Calculated properties

hexagonal Zr4GaZnC2 (P-6m2) was studied in r2SCAN meta-GGA, where its enthalpy of formation equals -0.74 eV per atom. tetragonal Al4PAsSb2 (I-4) was studied in r2SCAN+D3(BJ) (remark: doubtful: it includes the strain energy of another functional's geometry), where its enthalpy of formation equals -0.41 eV per atom. Within DFT (PBEsol), tetragonal W4Rh (I4/m) is found to have an enthalpy of formation of 0.15 eV per atom. Within r2SCAN+D3(BJ), Tl2Ga2S3Se (R3m) is found to have an enthalpy of formation of -0.48 eV per atom. Within r2SCAN meta-GGA, tetragonal Pb4CoCuAg2N2 (I4/mmm) is found to have an enthalpy of formation of 0.35 eV per atom. tetragonal Rb2CaCl2Br2 (I4/mmm) was studied in DFT-LDA (remark: doubtful: it includes the strain energy of another functional's geometry), where its enthalpy of formation equals -2.26 eV per atom. monoclinic BaBiBO4 (barium bismuth oxyborate) (C2/m) was studied in r2SCAN meta-GGA, where its enthalpy of formation equals -2.38 eV per atom. Within DFT-LDA, Nb2SnS2Se4 (P3m1) (remark: doubtful: it includes the strain energy of another functional's geometry) is found to have an enthalpy of formation of -0.71 eV per atom.